Simulation summary

[HSE06] Sc3HfGa2C2 (space group P3m1): density of states within about 0.2 eV of the Fermi level = 0.331 states/eV per atom
[LDA] TiNbAu (space group P4/nmm, tetragonal), +2.4% strain along [100], no Poisson relaxation: density of states within about 0.2 eV of the Fermi level = 0.944 states/eV per atom
[r2SCAN+SOC] SrTiSb (space group I4/mmm, tetragonal), under biaxial strain of -0.5% in the (110) plane: density of states within about 0.2 eV of the Fermi level = 0.965 states/eV per atom, energy relative to the unstrained cell = 0.470 meV/atom, mean in-plane stress, positive in tension = -0.562 GPa
[WC] Rh3PtAl4 (space group Pmmm): density of states within about 0.2 eV of the Fermi level = 0.275 states/eV per atom
[LDA] trigonal BaSi2 (space group P-3m1): density of states within about 0.2 eV of the Fermi level = 0.369 states/eV per atom, mean Fermi velocity = 5.752 10⁵ m/s
[WC+SOC] CaPd5 (space group P6/mmm), on the lattice of SrPd5: density of states within about 0.2 eV of the Fermi level = 0.908 states/eV per atom
[HSE06] Sc3PtIn2 (space group P4/mmm, tetragonal) (remark: doubtful): density of states within about 0.2 eV of the Fermi level = 0.320 states/eV per atom
[HSE06] Cu3In2 (space group C2/m, monoclinic): density of states within about 0.2 eV of the Fermi level = 0.246 states/eV per atom
[PBEsol] TaGaAl2 (space group I4/mmm, tetragonal): density of states within about 0.2 eV of the Fermi level = 0.146 states/eV per atom, shear modulus (Hill average) = 105.4 GPa, Young's modulus (Hill average) = 253.6 GPa, elastic constant C11 = 259.9 GPa, elastic constant C12 = 119.3 GPa, elastic constant C13 = 57.11 GPa
[PBEsol+SOC] SrLaZn2Si2 (space group P-3m1, trigonal) (remark: doubtful: the average over energy may be far from the value at the Fermi level itself, and can even change the other way): density of states within about 0.2 eV of the Fermi level = 0.429 states/eV per atom
[WC] HfNbAl4 (space group F-43m, cubic): density of states within about 0.2 eV of the Fermi level = 0.406 states/eV per atom
[revTPSS] MgZnIn (space group P-62m, hexagonal): density of states within about 0.2 eV of the Fermi level = 0.303 states/eV per atom
[r²SCAN] HfRhNiCu (space group Pmmm), +1.6% biaxial strain in the (001) plane, other dimensions held: density of states within about 0.2 eV of the Fermi level = 0.258 states/eV per atom, mean Fermi velocity = 3.240 10⁵ m/s, energy relative to the unstrained cell = 9.639 meV/atom, mean in-plane stress, positive in tension = 6.720 GPa
[r²SCAN] GaInSb2Te6 (space group Imm2, orthorhombic): density of states within about 0.2 eV of the Fermi level = 0.391 states/eV per atom
[HSE06] Hf2TaNbC4 (space group P2/m, monoclinic), cell parameters taken from Ti2TaNbC4: density of states within about 0.2 eV of the Fermi level = 0.233 states/eV per atom
[PBEsol] CaHfPt2Al (space group I-4m2, tetragonal): density of states within about 0.2 eV of the Fermi level = 0.673 states/eV per atom, Drude plasma energy (mean over directions) = 3.911 eV, Drude plasma energy (in the basal plane) = 4.106 eV, Drude plasma energy (along c) = 3.488 eV, resistivity times mean free path, ρλ (mean over directions) = 14.31 10⁻¹⁶ Ω m², resistivity times mean free path, ρλ (in the basal plane) = 13.12 10⁻¹⁶ Ω m²
[MS2] ScCu4Al (space group F-43m, cubic): density of states within about 0.2 eV of the Fermi level = 0.160 states/eV per atom
[HSE06] TiAg2Sb (space group P4/mmm, tetragonal): density of states within about 0.2 eV of the Fermi level = 0.434 states/eV per atom, mean Fermi velocity = 5.016 10⁵ m/s, shear modulus (Hill average) = 40.75 GPa, Young's modulus (Hill average) = 108.0 GPa, elastic constant C11 = 159.4 GPa, elastic constant C12 = 111.8 GPa
[LAK] Ga2AlPSb2 (space group P3m1, trigonal): density of states within about 0.2 eV of the Fermi level = 0.025 states/eV per atom
[r²SCAN] MoN (space group P63/mmc, hexagonal), pressurized to 4.5 GPa: density of states within about 0.2 eV of the Fermi level = 0.355 states/eV per atom
[vdW-DF2] LaScPd2Ga2 (space group P-3m1, trigonal): density of states within about 0.2 eV of the Fermi level = 0.806 states/eV per atom
[r²SCAN] Ta4CuIrAl4 (space group Amm2, orthorhombic): density of states within about 0.2 eV of the Fermi level = 0.483 states/eV per atom
[r²SCAN] Ir3In2Al (space group P4/mmm, tetragonal), under biaxial strain of +2.4% in the (001) plane: density of states within about 0.2 eV of the Fermi level = 0.311 states/eV per atom, energy relative to the unstrained cell = 14.51 meV/atom, mean in-plane stress, positive in tension = 5.904 GPa
[PBEsol] Dy2CN2O2 (space group P-3m1, trigonal): density of states within about 0.2 eV of the Fermi level = 1.902 states/eV per atom, spin polarisation near the Fermi level = -100 %, largest spin moment on one atom = 4.824 μB